DFT results

ZrO$_{2}$ + 3.12 at.% Mg (cation basis), orthorhombic Pbca, antipolar, with 1.56% of O sites empty to balance the dopant charge (clamped to the polar phase's (111) plane at +1% biaxial strain, in its own lowest orientation, one quasi-random Zr31MgO63 cell) was studied in r2SCAN+rVV10, where its mean Bader charge of Mg equals 1.77 e, its mean Bader charge of Zr equals 2.69 e and its mean Bader charge of O equals -1.35 e. Mg-doped polar orthorhombic HfO$_{2}$ (Pca2₁) with Mg on 3.12% of cation sites and charge-compensating vacancies on 1.56% of O sites ((001) film at +3% biaxial strain, one quasi-random Hf31MgO63 cell) was studied in r2SCAN+rVV10, where its mean Bader charge of Mg equals 1.76 e, its mean Bader charge of Hf equals 2.73 e and its mean Bader charge of O equals -1.37 e.